According to HSE06, La₃B₂N₄ in Immm has an electronic density of states near the Fermi level (within about 0.4 eV) of 0.099 states/eV per atom. At the r²SCAN+D3(BJ)+SOC level, Mg₆Ga₅Al in Immm shows an electronic density of states near the Fermi level (within about 0.4 eV) of 0.320 states/eV per atom. At the HSE06 level, Ni_Fe in YFe₂SiP in I4mm (1 of 10 replaced) shows an electronic density of states near the Fermi level (within about 0.4 eV) of 0.312 states/eV per atom. At the SOGGA11 level, W₂Ru₃Ir₃ in Pm shows an electronic density of states near the Fermi level (within about 0.4 eV) of 0.550 states/eV per atom. At the r²SCAN level, Y8ZnAs3Te4 in R-3m shows an electronic density of states near the Fermi level (within about 0.4 eV) of 0.386 states/eV per atom. At the r²SCAN level, V_Fe⁰ in Fe₂AlSi in Pm3̄m (32-atom supercell) shows an electronic density of states near the Fermi level (within about 0.4 eV) of 0.382 states/eV per atom, a spin polarization P close to the Fermi level of -36.12 %, a total magnetization of the cell of 4.442 μB and a maximum spin magnetic moment on a single atom of 2.299 μB. At the optB88-vdW level, Co3Ni5 in Cmmm shows an electronic density of states near the Fermi level (within about 0.4 eV) of 1.285 states/eV per atom, a spin polarization P close to the Fermi level of -68.29 % and a maximum spin magnetic moment on a single atom of 1.655 μB. According to HISS, Ca6PdAu5 in Cmmm has an electronic density of states near the Fermi level (within about 0.4 eV) of 0.473 states/eV per atom. According to PBEsol, Ru₂CoAl₃ in P3̄m1 has an electronic density of states near the Fermi level (within about 0.4 eV) of 0.732 states/eV per atom. According to BEEF-vdW, AgCu₆In in P6̄m2 has an electronic density of states near the Fermi level (within about 0.4 eV) of 0.259 states/eV per atom. At the r²SCAN level, AgCoTe₂ in R3̄m shows an electronic density of states near the Fermi level (within about 0.4 eV) of 0.351 states/eV per atom. According to r²SCAN+SOC, YZnIn₆ in P4/mmm has an electronic density of states near the Fermi level (within about 0.4 eV) of 0.458 states/eV per atom.